| Crystal | Symmetry | Case | Theory | Remark | Result |
|---|---|---|---|---|---|
| anatase TiO₂ co-doped with 1 In on Ti and 1 Cl on O sites per 16 formula units | - | lowest-energy configuration found, zero stress, space group Pm, axes of the ideal anatase cell with a ≤ b | r2SCAN+rVV10 | not checked against measurements; the cell is polar, so this may be a frozen ferroelectric's response; includes local shifts around the defects | P_ionic from formal oxidation states 4.8 μC cm⁻² |
| α-quartz SiO2(10-10) with 7.6 vicinal silanols per nm² | - | etch step (*O)3Si(OH) + HF(g) + H2O(g) → (*O)2SiF(OH) + *OH + H2O(g) (HF breaking the Si-O back bond, with H2O as the proton's relay), 1.31 nm² cell | HSE06-D3(BJ)//r2SCAN+rVV10 | r2SCAN+rVV10 missed its lab check on barriers; a higher saddle may lie on the way | activation energy from the adsorbed state 2.14 eV; transition-state energy minus the sum of the isolated reactant energies 0.79 eV; energy barrier for the back reaction from the adsorbed product complex 0.88 eV |
| monoclinic zirconium oxide | P2₁/c, #14 | Nb_Zr–N_O pair, charge -1, spin 1/2, on the O site with 4 Zr at a mean 2.21 Å, about C1 symmetry, nucleus: O with 2 Zr at 2.03 to 2.07 Å and 1 Nb at 2.12 Å, 2.12 Å from the atom with the most spin | hybrid DFT (HSE06) | - | ¹⁷O Fermi contact term 2.41 MHz; electron–nuclear dipolar coupling constant T for ¹⁷O (A∥ = A_iso + 2T) -2.32 MHz; C_Q(¹⁷O) 1.11 MHz; η_EFG 0.79; site spin magnetisation (Voronoi-cell integration) 0.020 electrons |
| nickel monosilicide | Pnma, #62 | pair of substitutional As on the Si site and off-centre substitutional N on the Ni site, MnP prototype, 96-site cell, d_pair = 3.14 Å, d_sites = 2.39 Å, no host atom neighboring both defects, N adjacent to 3 Si + 1 Ni | RPBE on rescaled r2SCAN geometries | not checked against measurements; may include binding to the vacancy beside N; the interaction reaches far, so further shells and periodic images may matter | E_b (positive if bound) 0.248 eV |
| bixbyite In2O3 | Ia-3 | Zr on In's site next to interstitial O, charge 0, spin 1/2, on the In site with 6 O at a mean 2.19 Å, about C1 symmetry, nucleus: In with 6 O at 2.10 to 2.23 Å, 2.1 Å from the atom with the most spin | PBEsol on HSE06 geometries | this charge is never the stable one; the isotropic part lacks core polarization | ¹¹⁵In isotropic hyperfine constant -49.6 MHz; axial hyperfine parameter b for indium-115 (with A∥ = a + 2b) -0.83 MHz |
| 2 RuH₂(PF₃)₄(g) + 3 SiCl₄(g) + 4 H₂(g) → Ru₂Si₃(s) + 8 PF₃(g) + 12 HCl(g) | - | - | ωB97M(2) with measured sublimation enthalpies and rev-vdW-DF2's formation energy of the solid | the same calculation in ωB97M-V missed its lab check | ΔH_rxn(298 K) 10.97 eV |
| gas-phase electron-impact dissociative ionization Fe(OAc)₃ + e⁻ → OAc⁺ (rearranged) + Fe(OAc)₂ + 2e⁻ | - | - | ωB97M-V//ωB97X-D3(BJ) | not checked against measurements | 0 K thermochemical limit for the reaction 10.45 eV |
| wurtzite ZnO with Li on 4.17% of the cation sites and Al on 4.17% of the cation sites | - | stress-free, one quasi-random Zn44Li2Al2O48 cell, lowest unconstrained path found for polarization reversal in 48 formula units | HSE06 on r2SCAN+rVV10 geometries | not checked against measurements | polarization switching barrier 49.5 meV per formula unit |
| hafnium mononitride | Fm-3m, #225 | migration of the Cd interstitial | DFT (r2SCAN) | - | Bader atomic charge of cadmium in the transition-state configuration 0.47 e; magnetic moment of Cd at the transition state 0 Bohr magnetons; relaxation volume at the saddle point 29.5 Å3; shortest Cd-N interatomic distance at the saddle point 1.99 Å; shortest Cd-Hf interatomic distance at the saddle point 2.34 Å |
| diamond cubic elemental silicon | - | Siᵢ–Sb_Si pair, net moment 0 μB in the +1 state and 1 μB in the 0 state, metastable atomic configuration in the +1 and 0 states | hybrid DFT (HSE06) | such values missed their lab check | luminescence band width at 0 K for capture of an electron by the defect with charge +1 0.08 eV; FWHM at 0 K of the luminescence from hole capture by a centre of charge 0 0.09 eV |
| a-Ga₂O₃ | - | O atom (bonded to 3 Ga; 3.89 Å from the defect) at an O vacancy (charge +2; the missing O was bonded to 3 Ga; nearest metals Ga at 1.9 Å, Ga at 2.4 Å, Ga at 2.7 Å, Ga at 3.0 Å and Ga at 3.2 Å) | DFT (r2SCAN) | not checked against measurements; a learned potential made the glass; without the cell's charged background, about 0.2 eV higher per unit of positive charge; with the core hole its sign may differ | initial-state ΔBE(O 1s) vs. the O mean in the defect-free film -0.02 eV; initial-state O 1s core-level binding energy shift relative to the same atom in the defect-free structure 0.11 eV |
| the reaction WOCl4* → WOCl3* + Cl* on Si-terminated tetragonal WSi2(112) precovered with 3.2 N(CH3)2 per nm² | - | 1.24 nm² cell | harmonic transition-state theory on optB88-vdW//rev-vdW-DF2 | the same calculation in rev-vdW-DF2 missed its lab check on clean surfaces' barriers; the layer rearranges into a higher form than its reference, and a lower one may exist; any barrier to entering the layer is left out; may be too fast, as any rise to the separated fragments isn't counted | log₁₀ of the reaction probability per gas-surface collision at 300 °C, without blocking by the layer 0.0 |
| pristine Al(110) after an uptake of 13.3 F atoms nm⁻² | - | recoil ejection of AlF from the surface, recoil of 12.36 eV along the outward normal given to the entire AlF group with the ligands it shares with neighbours, 1 Al–Al, 5 Al–F and 1 F–Al surface bonds, Al 2.37 Å beneath the top atom, cell area 0.90 nm², 0 K, one trajectory | r2SCAN molecular dynamics | - | Δr_max of the slab atoms as the ejected AlF comes clear 3.37 Å |
| bare (100)-oriented germanium surface with asymmetric dimers in a primitive (2×2) pattern | - | C atom (in C4H10AlO; bonded to H, O and 2 C) of the adsorbed product of the step AlMe2(OiPr) → AlMe(OiPr)* + Me*, 0.78 nm⁻² coverage | PBEsol ΔSCF on r2SCAN+rVV10 geometries | not checked against measurements; the product may have lower forms; less sure, as electrons probably drifted into a level that the hole pulls down | C 1s BE shift from gas-phase DMAI (reference atom: C bonded to H, O and 2 C) -0.27 eV |
| gaseous AlCl2(NH2) | - | name: amidodichloroaluminium | binary-encounter-Bethe (BEB) theory on G0W0 levels//ωB97X-D3(BJ) | not checked against measurements | total electron impact ionisation cross-section at 12 eV 0.136 Å²; total electron impact ionisation cross-section at 15 eV 1.61 Å²; total electron impact ionisation cross-section at 20 eV 4.58 Å²; total electron impact ionisation cross-section at 30 eV 8.51 Å²; total electron impact ionisation cross-section at 50 eV 11.5 Å²; total electron impact ionisation cross-section at 70 eV 12.0 Å² |
| transition state in the aqueous oxidation of the Si-B bond of SiH2(OH)-BH3⁻ (a cluster model of boron-doped silicon) by H2O2 with F⁻ | - | 3 further explicit waters, etchant at 1 mol/L, its parts already together, one-step oxidation; at this point: Si-O forms, B-O forms, Si-B breaks, O-O breaks and H transfer | ωB97M-V/SMD//B3LYP-D4 | continuum solvation is poor at so high a charge | Wiberg bond order between the central Si and the leaving B 0.86; q_IAO(central Si) 0.98 e; intrinsic atomic orbital (IAO) charge of the departing boron -0.77 e; Wiberg index for the partially formed Si-O bond 0.43 |
| hydroxylated (001) surface of anatase TiO₂ with 4.7 terminal OH groups per nm² | - | surface O atom (bonded to Ti, and to Zr of the adsorbate; 0.3 Å above the adsorbate-free surface's top heavy atom) beside the adsorbed product of the step O-H* + Zr(NMe2)4 → O-Zr(NMe2)3* + HNMe2, 0.78 nm⁻² coverage | PBEsol ΔSCF on r2SCAN+rVV10 geometries | its lab check passed, but had no case like this; the real surface's full reconstruction is left out; the product may have lower forms | O 1s binding energy (referenced to the vacuum level of the adsorbate-free surface, calibrated to one measured line) 535.35 eV; O 1s chemical shift referenced to the substrate's own O 1s line -0.34 eV |
| α-Al2O3 | R-3c | Mg on Al's site next to N on O's site, charge +3, spin 1/2, about C1 symmetry, nucleus: N with 2 O at 1.34 to 1.35 Å and 1 Mg at 2.11 Å, part of the defect and with the most spin | PBEsol on HSE06 geometries | - | isotropic ¹⁴N hfcc 24.3 MHz; ¹⁴N anisotropic hyperfine constant b (A∥ = a + 2b) 35.2 MHz; ¹⁴N nuclear quadrupole coupling constant 4.81 MHz; site spin magnetisation (Voronoi-cell integration) 0.580 electrons |
| a single Fe adatom on Cu(110) | - | - | r2SCAN+rVV10 | this method missed its lab check on metal adatoms; the adatom is metastable, as it's lower once it enters or rearranges the surface | adatom adsorption energy E_ads (gas-phase atom as zero, negative if bound) -3.678 eV |
| reaction Ru(Me-amd)2(CO)2* + H* → Ru(Me-amd)(CO)2* + HMe-amd* on Al/Ru-terminated RuAl(110) | - | HMe-amd: N,N'-dimethylacetamidine, Me-amd: N,N'-dimethylacetamidinate | harmonic transition-state theory on optB88-vdW//rev-vdW-DF2 | the same calculation in rev-vdW-DF2 missed its lab check on barriers; only an estimate, as no saddle converged | log10 of the forward rate constant in s⁻¹ at 200 °C, per site at unit coverages 3.9; log10 of the forward rate constant in s⁻¹ at 300 °C, per site at unit coverages 5.9; log10 of the forward rate constant in s⁻¹ at 400 °C, per site at unit coverages 7.2; log10 k_b (s⁻¹ per site, unit coverages) at 300 °C 2.7 |
| vapor-phase ligand metathesis of TiH₂Br₂ with AlH₃ giving TiH₃Br and AlH₂Br | - | - | collision-limit rate theory on PW6B95-D3(BJ)//ωB97X-D3(BJ) | not checked against measurements; no saddle was found, and the real rate may be far lower; the pair may lose H2 instead; one step's saddle wasn't found in DFT; the pair may be trapped as a complex | base-10 logarithm of an upper limit to the limiting high-pressure rate constant k_∞ in cm³ molecule⁻¹ s⁻¹ at 100 °C -15.7; base-10 logarithm of an upper limit to the limiting high-pressure rate constant k_∞ in cm³ molecule⁻¹ s⁻¹ at 200 °C -14.2; base-10 logarithm of an upper limit to the limiting high-pressure rate constant k_∞ in cm³ molecule⁻¹ s⁻¹ at 300 °C -13.2; base-10 logarithm of an upper limit to the limiting high-pressure rate constant k_∞ in cm³ molecule⁻¹ s⁻¹ at 400 °C -12.5 |
| interstitial hydrogen near the interface between Si₃N₄ and Si(001) | - | 1.5 Å from interface 2 in a-Si₃N₄, bonded to 1 N for q = +1 and to 1 Si for q = -1 | HISS | one site in one model; one charge is only metastable; its depth differs with its charge; the same calculation in HSE06 missed its lab check | +1/-1 CTL with respect to the VBM of Si 1.45 eV |
| CH₃CH₂I* → CH₃CHI* + H* on Mo(110) already carrying 5.3 × 10¹⁴ Br adatoms/cm² | - | surface cell area 1.12 nm² | harmonic transition-state theory on rev-vdW-DF2 | this method missed its lab check on clean surfaces' barriers; the layer rearranges into a higher form than its reference, and a lower one may exist; the path may rise further; any barrier to entering the layer is left out; only an estimate, as no saddle converged; further bonds break past the saddle | log₁₀ of the reaction probability per gas-surface collision at 300 °C, without blocking by the layer -13.7 |
| wurtzite gallium(III) nitride | - | Liᵢ–Cd_Ga pair, q = +1, S = 1/2, approximate Cs symmetry | DD-PBE0 on HSE06 geometries | - | sum of Cd atomic spin populations 0.04 electrons; sum of Ga atomic spin populations -0.03 electrons; sum of Li atomic spin populations 0.00 electrons; sum of N atomic spin populations 1.00 electrons |